Computed values

silicon (001) (clean, 2x1 reconstruction), band of the bend of GeH bonded to three Si (2 modes per cell) at the reacting site after the step SnH4(g) → SnH3* + H* (at neighbouring atoms of two dimers in one row (bare Ge and bare Ge)), simulation cell of 2.4 nm² by r²SCAN+rVV10 (remark: not checked against measurements; the product may have lower forms) -> integrated IR absorption intensity per cell, polarised along the surface normal 0.4 km/mol
4H-SiC (P63mc), antisite carbon on the silicon sublattice neighboring antisite carbon on the silicon sublattice, 4H polytype, charge +1, spin 1/2, on the quasi-cubic site of Si and the quasi-cubic site of Si, about C1 symmetry, nucleus: C with 4 C at 1.56 to 1.67 Å, part of the defect, 1.56 Å from the atom with the most spin by r²SCAN on HSE06 geometries (remark: in a test radical the isotropic part was over 25% off the all-electron value) -> A_iso(¹³C) -22.2 MHz, anisotropic ¹³C HFC A_aniso (A∥ = A_iso + 2A_aniso) 0.63 MHz
Sn substituting for Ni at the Σ3 (111)[1-10] symmetric tilt grain boundary in CsCl-type NiAl, 7.04 solute atoms per nm² by PBEsol + Landauer transport (remark: the same calculation in r2SCAN missed its lab check on pure metals' clean boundaries; the solute changed the boundary's structure; may not be converged) -> solute-induced increase in specific grain boundary resistance 0.422 fΩ m², AR 1.10 fΩ m², average electron reflection coefficient 54.4 %, G/A (Landauer) 0.4942 ×10¹⁵ S/m²
V2N (P-31m), In on N's site, the lowest of the inequivalent sites by RPBE on r²SCAN geometries (remark: not checked against measurements) -> heat of solution of indium (references: bulk In, N2) 8.83 eV
amorphous In-Ga oxide (In:Ga = 3:1), O atom (bonded to 2 In and 1 Ga; 3.68 Å from the defect) at an O vacancy (charge +2; the missing O was bonded to 2 In and 1 Ga; nearest metals Ga at 2.0 Å, In at 2.5 Å, In at 3.0 Å, In at 3.2 Å and Ga at 3.4 Å) by r2SCAN (remark: such values missed their lab check; a learned potential made the glass; includes a lasting rearrangement of the glass) -> nuclear quadrupole coupling constant C_Q of ¹⁷O 5.48 MHz, EFG asymmetry parameter η 0.57
the transition state of the gas-phase oxidative addition PtCl2(CO) + PH3 → PtH(PH2)Cl2(CO), singlet path by ωB97X-D3(BJ) -> magnitude of the imaginary wavenumber 1007 1/cm, Hirshfeld partial charge summed over the first reactant's atoms -0.16 e
reaction 5 TiCpCl3(g) + 63/2 SiH2I2(g) → Ti5Si3(s) + 5 CpH(g) + 21 SiHI3(g) + 15/2 SiCl2(g) + 37/2 H2(g) by RPBE//rev-vdW-DF2 (remark: this method missed its lab check, putting depositions too far uphill) -> electronic energy change of the reaction, ΔE 16.06 eV, free energy of reaction, ΔGr, at 200 °C and a partial pressure of 1 bar for each gas 6.92 eV, free energy of reaction, ΔGr, at 300 °C and a partial pressure of 1 bar for each gas 5.20 eV, free energy of reaction, ΔGr, at 400 °C and a partial pressure of 1 bar for each gas 3.43 eV
aqueous In(OH)2(H2O)-OIn(OH)2(H2O), before any attack on the bond shown by the dash by ωB97M-V/SMD//B3LYP-D4 -> WBI(In–O_leaving) 0.38, charge of the central In in Knizia's intrinsic atomic orbital scheme 1.66 e, IAO partial charge of the leaving oxygen atom -0.91 e, HOMO energy -10.600 eV, lowest unoccupied molecular orbital (LUMO) energy (state may be diffuse) -0.136 eV
glassy Ga2O3, O atom (neighbours Ga at 1.84 Å (which has 4 O), Ga at 1.99 Å (4 O), Ga at 2.03 Å (5 O)), non-defective cell, melt-quench realization 5, spectrum broadened by 1 eV, photon energies calibrated using the experimental ZnO peak by LAK with a full core hole on r²SCAN geometries (remark: such values missed their lab check; a learned potential made the glass) -> X-ray absorption onset E_onset at the O K edge (0.25 Mb criterion) 532.20 eV, O K-edge XAS centroid (528–548 eV) 538.41 eV, energy of the 1st of 2 peaks in the oxygen K-edge X-ray absorption spectrum 533.8 eV, O K-edge photoabsorption peak location (no. 2 of 2) 538.6 eV
amorphous In-Zn oxide (In:Zn = 1:2), In atom (neighbours O at 2.15, 2.18, 2.21, 2.24, 2.28 and 2.28 Å; nearest metal Zn at 3.00 Å), defect-free, quenched sample 5 by r2SCAN (remark: not checked against measurements; a learned potential made the glass) -> initial-state contribution to the In 1s binding energy shift from the average over In atoms in the defect-free film 0.02 eV
dissociation step *Ir(CO)2 → *Ir(CO) + *CO on the (100) facet of Ir by r²SCAN+rVV10//rev-vdW-DF2 (remark: this method puts whole depositions too far uphill) -> ΔE_rxn (species adsorbed separately) -0.24 eV
gas-phase oxidative addition Ru(C2H5)Cp(CO) + PH3 → RuH(C2H5)(PH2)Cp(CO) by PW6B95-D3(BJ)//ωB97X-D3(BJ) (remark: the same calculation in ωB97M-V missed its lab check on transition metals' reaction enthalpies) -> enthalpy of reaction at 298 K -30.5 kJ/mol
surface reaction Si3H8* + Br* ⟶ SiH3SiH2SiH2* + HBr* over Si-terminated Mo3Si(110) with 7.4 nm⁻² of preadsorbed Br, A = 1.35 nm² by harmonic transition-state theory on rev-vdW-DF2 (remark: this method missed its lab check on clean surfaces' barriers; it may split as it lands; the barrier may be too high, as the path starts above the reactants' lowest state; the layer rearranges into a higher form than its reference, and a lower one may exist) -> 200 °C forward rate constant per site at unit coverages, log10(k/s⁻¹) -10.8, 300 °C forward rate constant per site at unit coverages, log10(k/s⁻¹) -7.0, 400 °C forward rate constant per site at unit coverages, log10(k/s⁻¹) -4.4
rearranged OH-terminated amorphous Ta2O5 after adsorption of 4.7 HCl/nm², cell area 1.27 nm² by HSE06//r²SCAN+rVV10 (remark: a rebuilt layer, which a real surface needn't reach; one patch of a glass that a learned potential made; the starting surface has a lower form) -> VBM of the upper half of the slab vs. vacuum -8.22 eV, conduction band edge of the slab's upper half on the absolute (vacuum) scale -4.37 eV
elementary step AlH(CH3)2* → Al(CH3)2* + H* on CoAl(110) (Al/Co termination, CH3 precoverage 6.6 nm⁻²), A = 0.91 nm² by harmonic transition-state theory on r²SCAN+rVV10//rev-vdW-DF2 (remark: the same calculation in rev-vdW-DF2 missed its lab check on clean surfaces' barriers; the slab's lower magnetic state isn't used) -> log10 of the reactive sticking coefficient at 300 °C, neglecting site blocking by the layer 0.0
reaction AlH3(N(CH3)3)* → AlH2(N(CH3)3)* + H* on Al-terminated Al3Ti(110) precovered with 17.9 Ti per nm², A = 1.4 nm² by rev-vdW-DF2 (remark: this method missed its lab check on clean surfaces' barriers; the program warned about an electronic state; an adsorbed state may be short-lived; it may split as it lands; the surface itself rearranges) -> reaction barrier measured from the adsorbed reactant 0.05 eV
monoclinic ZrO2, niobium dopant on a zirconium site neighboring a chlorine dopant on an oxygen site, charge -1, spin 1/2, on the O site with 3 Zr at a mean 2.09 Å, about C1 symmetry, nucleus: O with 3 Zr at 2.05 to 2.16 Å, 3.42 Å from the atom with the most spin by DD-PBE0 on HSE06 geometries -> ¹⁷O Fermi contact term -4.25 MHz, electron–nuclear dipolar coupling constant T for ¹⁷O (A∥ = A_iso + 2T) -1.79 MHz, nuclear quadrupole coupling constant of ¹⁷O -0.58 MHz, integrated spin magnetization in the atom's Voronoi volume 0.018 electrons
amorphous In-Ga-Zn-O (In:Ga:Zn = 3:1:2), O atom (bonded to 1 Ga and 3 Zn; 3.60 Å from the defect) at an O vacancy with one H 2.8 Å away (charge -1; as H on metal; the missing O was bonded to 2 In, 1 Ga and 1 Zn; the metals nearest to the vacant site are In at 1.5 Å, In at 2.1 Å, Zn at 2.2 Å, Ga at 2.2 Å and Ga at 3.4 Å) by r2SCAN (remark: such values missed their lab check; a learned potential made the glass; metals trap two of the electrons, and in HSE06 such forms are almost never as stable as charge +1) -> nuclear quadrupole coupling constant C_Q of ¹⁷O -3.06 MHz, EFG asymmetry parameter η 0.44
alpha-quartz SiO2 (P3221), C on Si's site next to F on O's site, net spin 0 μB at charge +1 and 1 μB at charge 0, in a metastable form at charge +1 by HSE06 (remark: it has rearranged away from the named sites; other motions may carry the capture; such barriers missed their lab check, and real ones can be far lower) -> Marcus barrier height for electron trapping at the defect with charge +1 0.03 eV
rearranged form of bare monoclinic HfO2(001), then modified (O replaced by 2 F: 2.8 per nm²), recoil ejection of Hf from the surface, kick along the outward normal to the Hf atom, which has 4 Hf-O and 2 Hf-F bonds to the surface and lies 1.21 Å below the highest atom, 1.06 nm² cell at 0 K, one trajectory after a recoil of 17.24 eV by r²SCAN molecular dynamics -> emission angle θ with respect to the surface normal as the HfF2O comes clear 24 °, in-plane translational energy of HfF2O on leaving the surface 0.35 eV, rovibrational kinetic energy of HfF2O as it clears the surface 1.58 eV, slab kinetic energy at the moment of HfF2O escape 2.28 eV, largest displacement of any substrate atom when the HfF2O fragment breaks free of the surface 0.58 angstrom
α-Al2O3 (R-3c), zirconium dopant on an aluminum site neighboring a hafnium dopant on an aluminum site, charge 0, atom: O with 2 Al at 1.83 to 1.84 Å, 1 Hf at 2.15 Å and 1 Zr at 2.19 Å, 2.1 Å from the defect by r²SCAN ΔSCF (remark: such values missed their lab check) -> O 1s core-electron binding energy shift (ΔCEBE) relative to the pristine lattice -0.40 eV, initial-state contribution to the O 1s core-level shift relative to the perfect crystal -0.03 eV, final-state relaxation contribution to the O 1s BE shift from the perfect-lattice value -0.37 eV
one N2 molecule on free-standing monolayer h-BN with a four-atom pore (one N and its three nearest neighbours) whose 6 edge atoms are each terminated by one H by RPBE-D3(0) on r²SCAN+rVV10 geometries (remark: r2SCAN+rVV10 missed its lab check on the few such cases measured; partly strain, at r2SCAN+rVV10's lattice constant) -> ΔETS for permeation (vs. free gas) 1.33 eV, energy difference between the permeation transition state and the physisorbed state 1.49 eV
InN (P63mc), hexagonal wurtzite, shear plane (0001), shear direction [2-1-10], cell otherwise free to deform by r2SCAN -> shortest In–N bond length at peak stress among bonds present in the unstrained crystal 2.15 angstrom, maximum In–N bond length at peak stress (bonds as defined in the unstrained crystal) 2.21 angstrom
ordered In0.25Al0.75As (P-43m), gold dopant on an indium site, ordered alloy by r2SCAN (remark: this charge state isn't settled) -> nearest-neighbour Au–As distance, charge state +1 2.49 angstrom, Au displacement from the ideal lattice site, charge state +1 0.15 angstrom, nearest-neighbour Au–As distance, charge state 0 2.53 angstrom, Au displacement from the ideal lattice site, charge state 0 0.00 angstrom
C2H4 adsorbate on the Hf/N-terminated HfN(100) facet by RPBE//rev-vdW-DF2 (remark: the same calculation in rev-vdW-DF2 missed its lab check) -> adsorption energy E_ads (negative = bound) -0.53 eV, formation energy w.r.t. CH4(g) + H2(g) 1.89 eV
SiH2I2* dissociation into SiHI2* and H* on the Si-terminated (112) surface of tetragonal WSi2 with 6.4 preadsorbed Br atoms per nm², A = 1.24 nm² by rev-vdW-DF2 (remark: this method missed its lab check on clean surfaces' barriers; the surface itself rearranges; the layer has a lower arrangement that the search missed; the layer rearranges into a higher form than its reference, and a lower one may exist) -> reaction barrier measured from the adsorbed reactant 1.73 eV
beta-Si3N4, yttrium dopant on a silicon site, charge -2, spin 1/2, about Cs symmetry, nucleus: Si with 4 N at 1.72 to 1.73 Å, 7.54 Å from the atom with the most spin by HSE06 (remark: this charge is never the stable one; the isotropic part lacks core polarization) -> ²⁹Si A-tensor principal component of least magnitude -9.58 MHz, ²⁹Si hyperfine parameter A2 (principal values ordered by magnitude) -9.67 MHz, largest-magnitude principal value of the ²⁹Si hyperfine tensor -11.3 MHz
bare Co(0001), Cl atom (bonded to Ta, and to Co of the surface; one of 2 alike) of intact adsorbed TaCl5, coverage 1.19 per nm² by r²SCAN ΔSCF on r²SCAN+rVV10 geometries (remark: not checked against measurements) -> ΔEB(Cl 2p3/2) + Φ(adsorbate-free surface), relative to the average over 5 Cl bonded to Ta in gaseous TaCl5 -2.18 eV, initial-state part of the Cl 2p3/2 shift (relative to Cl bonded to Ta in gaseous TaCl5, a mean over 5 such atoms, after adding the adsorbate-free surface's work function) 0.34 eV, final-state (screening) part of the Cl 2p3/2 shift (relative to Cl bonded to Ta in gaseous TaCl5, a mean over 5 such atoms, after adding the adsorbate-free surface's work function) -2.52 eV
V2AlC (P63/mmc), interstitial Ge by optB86b-vdW on r²SCAN geometries (remark: not checked against measurements) -> dissolution energy of Ge, referenced to bulk Ge 3.32 eV
shorted Hf0.5Zr0.5O2-based FeCAP (Pca21 phase, (111) orientation) with Rh(111) electrodes, 6 cation planes thick, ordered alloy, fcc Rh strained to fit the film, abrupt single-domain model, polarization counted from cubic fluorite, with 1/2 F added for each outermost cation at its top interface, at the top electrode by LDA on r²SCAN+rVV10 geometries (remark: the same calculation in r2SCAN+rVV10 missed its lab check; rough, as the potential in the film isn't linear; includes any change in the interface's bonding) -> electron barrier change ΔΦn upon polarization switching (away from the electrode minus toward it) -0.34 eV
Ge(001) with an overlayer of HfO2, O atom (bonded to 3 Hf at 2.05 to 2.20 Å; 3.4 Å from the defect's centre; 1.9 Å into the amorphous HfO2 from the interface) at a Ge dangling bond (backed by three Ge) (charge -1; 0.2 Å into the Ge from the interface) in a stack by HSE06 ΔSCF (remark: atoms' shifts narrowly missed their lab check; one small model of the interface; includes a wider rearrangement of the stack) -> O 1s XPS peak shift toward higher binding energy from the average position inside the amorphous HfO2 before the defect is introduced -0.78 eV
the product complex of the gas-phase ligand exchange WCl5 + Al(C2H5)3 → W(C2H5)Cl4 + Al(C2H5)2Cl, doublet by ωB97X-D3(BJ) -> separation of the aluminum and chlorine atoms between which the reaction forms a bond 2.27 angstrom, Mayer bond order for the aluminum–chlorine bond established in the course of the reaction 0.66